Simulation summary

* PdSe (P42/m): DFT-r2SCAN density 7.68 g/cm³, energy above competing phases -22 meV/atom, cohesive energy 3.70 eV/atom, states at Fermi level 0.05 per eV per atom; vs observed: density = 7.8 g/cm³
* monoclinic Gd₂MoO₆, neutral V_O: r2SCAN+U change of the net moment by a vacancy 0.00 μB
* HgZn2Te3 (Imm2): DFT-HSE06 computed least direct gap 1.38 eV, computed band gap with spin-orbit coupling 1.09 eV
* ordered Mg₀.₆Hg₀.₄Se (Cmc2₁, No. 36): r2SCAN+rVV10 volume 27.1 Å³/atom
* Ba₂Pd₃In₅ (Ibam, No. 72), Oᵢ: DFT-r2SCAN binding energy of one added O atom 2.74 eV, volume that one added O atom takes up 10.2 Å³, change of the cell's net moment with one O atom added 0.00 μB
* Nd₃BiO₆ (R3̄, No. 148): DFT-r2SCAN (remark: 4f moments left out) net moment 0.00 μB/atom
* Y₂CuGe₃ (Fmmm, No. 69): DFT-r2SCAN net moment 0.00 μB/atom
* Gd₃InO₆ (Ia3̄, No. 206): DFT-r2SCAN density 7.50 g/cm³, energy above competing phases 43 meV/atom, cohesive energy 6.36 eV/atom
* Hf₅Si₄ (P4₁2₁2, No. 92): DFT-r2SCAN elongation of the equilibrium shape 1.05, flatness of the equilibrium shape 1, share of the equilibrium shape on its main form of face 36 %, mean surface energy of the equilibrium shape 2.05 J/m², formation energy of a 5 nm particle -0.564 eV per atom, sphericity of the equilibrium shape 0.97
* GeAs4Se7 (P-3m1), Zr on As's site: derived from HSE06, and from the study of a defect (r2SCAN+rVV10, against HSE06's band edges) formation energy of ionised Zr at the conduction-band bottom 0.79 eV
* Er₂CuAl (P4/mmm, No. 123): DFT-r2SCAN shear modulus 43 GPa, Young's modulus 108 GPa
* ZrPd₅Si(001) surface (P4/mmm, No. 123): BEEF-vdW, on RPBE's structures adsorption energy of H by BEEF-vdW -0.31 eV, adsorption energy of O by BEEF-vdW -0.18 eV, adsorption energy of H less that of O by BEEF-vdW -0.13 eV
* TiAl2 (Cmmm), (131) surface: DFT-r2SCAN work function 4.47 eV
* Mn₅Sn₇ (I4mm, No. 107): DFT-r2SCAN density 7.20 g/cm³, energy above competing phases 79 meV/atom, cohesive energy 3.21 eV/atom, states at Fermi level 0.50 per eV per atom
* Ti₇NbC₈ (Fm3̄m, No. 225): DFT-r2SCAN net moment 0.00 μB/atom
* Sr₂MgTeO₆(110) surface (C2/m, No. 12): DFT-r2SCAN (remark: may be polar) surface energy 2.09 J/m2